gaseous MgEtCl, name: chloro(ethyl)magnesium
functional: PBE0-D3(BJ)//ωB97X-D3(BJ)
remark: not checked against measurements
VIE: 9.08 eV
adiabatic ionization potential: 8.40 eV
adiabatic electron affinity: 0.63 eV
anion VDE: 1.18 eV

gas-phase reaction Ti(NMe2)3(OiPr) → Ti(NMe2)2(OiPr) + NMe2
functional: a collision-limit estimate on ωB97M(2)//PBE0-D3(BJ)
remark: not checked against measurements
upper limit of log10 k∞ (k∞ in s⁻¹) at 200 °C: -16.4
upper limit of log10 k∞ (k∞ in s⁻¹) at 300 °C: -10.0
upper limit of log10 k∞ (k∞ in s⁻¹) at 400 °C: -5.5

gas-phase dissociative ionization e⁻ + SiMeBr → SiMe + Br⁺ + 2 e⁻
functional: PBE0-D3(BJ)//ωB97X-D3(BJ)
remark: not checked against measurements
0 K thermochemical threshold energy: 15.59 eV

monoclinic HfO2(001) between TaN(001) electrodes, added O atom (bonded to 5 Ta at 2.11 to 2.54 Å; in the electrode's outer plane) at O on N's site (in the electrode's outer plane) in a stack
functional: LAK ΔSCF on r²SCAN geometries
remark: atoms' shifts narrowly missed their lab check; one small model of the interface; the stack has a lower, rebuilt form; the oxide's binding energies are probably too high
O 1s XPS peak position in binding energy (EF = 0, calibrated to one measured peak): 531.67 eV